Computed values

With HISS, we obtain for N replacing O near the interface of an amorphous Al2O3 layer on amorphous InGaZnO4 (1.8 Å into the amorphous InGaZnO4 from interface 2, at a site bonded to 2 In + 2 Zn, Fermi level at the VBM of amorphous InGaZnO4, against N2 molecules and O2 molecules) (remark: one site in one model; includes a wider rearrangement of the stack; not converged with the cell's size; an unsure charge correction; not checked against measurements) a formation energy (charge +5) of -8.38 eV, a formation energy (charge +4) of -6.20 eV and a formation energy (charge +3) of -2.88 eV.
Calculations on the band of the C-H stretch of CH3 bonded to C (the 2nd highest in wavenumber of 3 such; one mode per cell) at the reacting site after the step Cu(acac)2 → Cu(acac)* + acac* on adsorbate-free Ru(0001) (cell area 1.0 nm²) with r2SCAN+rVV10 (remark: such values missed their lab check in r2SCAN+rVV10; the product may have lower forms) yield a harmonic wavenumber of 2688 cm-1, an anharmonic wavenumber (Morse estimate) of 2508 cm-1 and a harmonic wavenumber with D in place of H of 1963 cm-1.
With harmonic transition-state theory on optB88-vdW//rev-vdW-DF2, we obtain for the reaction Rh(cod)(Cp)* → Rh(cod)* + (Cp)* on Rh(211) precovered with 1.1 (Cp) per nm² (1.78 nm² cell, cod: 1,5-cyclooctadiene) (remark: the same calculation in rev-vdW-DF2 missed its lab check on clean surfaces' barriers; an adsorbate's ring lies on the surface, and has nearly left its metal; may be too fast, as any rise to the separated fragments isn't counted) a log10 of the forward rate constant in s⁻¹ (200 °C) of 11.1, a log10 of the forward rate constant in s⁻¹ (300 °C) of 11.5 and a log10 of the forward rate constant in s⁻¹ (400 °C) of 11.8.
With DD-RSH-CAM, we obtain for substitutional Br on the F site in rutile MgF2 (remark: an unsure finite-size correction; the carriers may be the host's own; a charge may not be stable; the host's gap may be too wide) a transition level above valence band (+5/+4) of 1.43 eV and a transition level below conduction band (+5/+4) of 12.79 eV.
Calculations on atomic phosphorus (one atom) on free-standing pristine ML 1H-MoS2 (at a site where it displaces an atom of the sheet) with r2SCAN+rVV10 (remark: bonds of the sheet break open) yield a distance from the sheet's mid-plane of 1.56 Å, a lateral distance from the defect's centre of 1.77 Å, a shortest distance from the guest P to the sheet's S of 1.93 Å and a shortest distance from the guest P to the sheet's Mo of 2.41 Å.
With DFT (r2SCAN), we obtain for an O atom (bonded to 3 Ga; 3.89 Å from the defect) at an O vacancy with one H 3.6 Å away (charge -1; as H on metal; the missing O was bonded to 1 In and 2 Ga; the metals nearest to the vacant site are In at 1.5 Å, Ga at 1.7 Å, In at 2.5 Å, Ga at 3.0 Å and Ga at 3.3 Å) in amorphous InGaO_x (In/Ga = 1/2) (remark: such values missed their lab check; a learned potential made the glass; metals trap two of the electrons, and in HSE06 such forms are almost never as stable as charge +1) a quadrupole coupling C_Q of ¹⁷O of 5.87 MHz and a field-gradient asymmetry η of 0.55.
Calculations on one impact of a neutral 25 eV Ne atom on amorphous SiO2 with free OH at a surface density of 1.4 groups/nm² (incident along the normal, aimed at a point 0.1 Å from the highest Si atom, on a line that passes 1.28 Å from O at the top and 1.96 Å from H 0.1 Å above the top, slab at 0 K, at the moment of the greatest force on the projectile) with DFT (r2SCAN) (remark: not checked against measurements; one trajectory, not a mean; a learned potential made the glass) yield a potential energy (relative to the slab at rest and the projectile far away) of 13.09 eV.
Calculations on the reaction Hf(MeCp)2(CH3)* → Hf(MeCp)2* + CH3* on Hf/N-terminated HfN(100) with rev-vdW-DF2 (remark: this method puts whole depositions too far uphill) yield a reaction energy (each species adsorbed separately) of -0.05 eV.